Simulation summary

Ca6TeSe5 (C2/m); HSE06; electronic dielectric constant: 5.15; optical refractive index: 2.27; optical birefringence: 0.001; below-bandgap Fresnel reflectance: 0.151; electronic polarisability: 44.5 Å³ per formula unit
Ag3NbS4 (silver niobium sulfide) (P-43m); r2SCAN and r2SCAN+rVV10; electronic dielectric constant: 4.83; ionic dielectric constant: 0.37; optical refractive index: 2.20; optical birefringence: 0.000; below-bandgap Fresnel reflectance: 0.140; electronic polarisability: 28.7 Å³ per formula unit
BaHfGe2O7 (C2); HSE06; electronic dielectric constant: 3.31; optical refractive index: 1.82; optical birefringence: 0.053; below-bandgap Fresnel reflectance: 0.085; electronic polarisability: 16.4 Å³ per formula unit
Sr(OH)I (Pnma); r2SCAN; electronic dielectric constant: 3.38; ionic dielectric constant: 5.69; optical refractive index: 1.84; optical birefringence: 0.062; below-bandgap Fresnel reflectance: 0.087; electronic polarisability: 9.44 Å³ per formula unit
Cu3VTe2Se2 (Cmm2); HSE06; electronic dielectric constant: 7.79; optical refractive index: 2.79; optical birefringence: 0.164; below-bandgap Fresnel reflectance: 0.223; electronic polarisability: 31.4 Å³ per formula unit
thulium oxyiodide (P4/nmm); HSE06; electronic dielectric constant: 4.41; optical refractive index: 2.10; optical birefringence: 0.175; below-bandgap Fresnel reflectance: 0.126; electronic polarisability: 8.61 Å³ per formula unit
Ba3CaMo2O9 (C2); HSE06; electronic dielectric constant: 4.99; optical refractive index: 2.23; optical birefringence: 0.070; below-bandgap Fresnel reflectance: 0.146; electronic polarisability: 29.6 Å³ per formula unit
Ba3Sc2Ge4O14 (C2); r2SCAN; electronic dielectric constant: 3.39; ionic dielectric constant: 9.12; optical refractive index: 1.84; optical birefringence: 0.038; below-bandgap Fresnel reflectance: 0.088; electronic polarisability: 36.2 Å³ per formula unit
NiCo4VS8 (nickel cobalt vanadium sulfide) (R3m); r2SCAN+U and HSE06; electronic dielectric constant: 12.6; ionic dielectric constant: 1.79; optical refractive index: 3.55; optical birefringence: 0.132; below-bandgap Fresnel reflectance: 0.314; electronic polarisability: 42.2 Å³ per formula unit
CaV4O8 (calcium vanadium oxide) (C2/m); r2SCAN+U and HSE06 (remark: has imaginary modes); electronic dielectric constant: 4.54; optical refractive index: 2.13; optical birefringence: 0.714; below-bandgap Fresnel reflectance: 0.131; electronic polarisability: 21.3 Å³ per formula unit; highest polar longitudinal optical phonon frequency: 764 1/cm
zinc metagermanate (Pnma); r2SCAN; electronic dielectric constant: 4.36; optical refractive index: 2.09; optical birefringence: 0.013; below-bandgap Fresnel reflectance: 0.124; electronic polarisability: 5.84 Å³ per formula unit; highest polar longitudinal optical phonon frequency: 780 1/cm
CaTi(SO4)3 (R3c); r2SCAN; electronic dielectric constant: 2.95; ionic dielectric constant: 9.72; optical refractive index: 1.72; optical birefringence: 0.010; below-bandgap Fresnel reflectance: 0.070; electronic polarisability: 23.4 Å³ per formula unit
CuAl5S8 (F-43m); r2SCAN; electronic dielectric constant: 6.12; ionic dielectric constant: 4.50; optical refractive index: 2.47; optical birefringence: 0.000; below-bandgap Fresnel reflectance: 0.180; electronic polarisability: 37.1 Å³ per formula unit
AgMg2AlS4 (silver magnesium aluminum sulfide) (I-42m); HSE06; electronic dielectric constant: 4.33; optical refractive index: 2.08; optical birefringence: 0.051; below-bandgap Fresnel reflectance: 0.123; electronic polarisability: 22.1 Å³ per formula unit
zinc azide (P21/c); HSE06; electronic dielectric constant: 2.93; optical refractive index: 1.71; optical birefringence: 0.357; below-bandgap Fresnel reflectance: 0.069; electronic polarisability: 8.72 Å³ per formula unit
K2NiF6 (Fm-3m); HSE06; electronic dielectric constant: 2.25; optical refractive index: 1.50; optical birefringence: 0.000; below-bandgap Fresnel reflectance: 0.040; electronic polarisability: 9.10 Å³ per formula unit